Calculated properties

PET-OMAD-S (machine-learned potential) predicts that Ga4N3P in P-43m has an energy of formation of -0.36 eV/atom.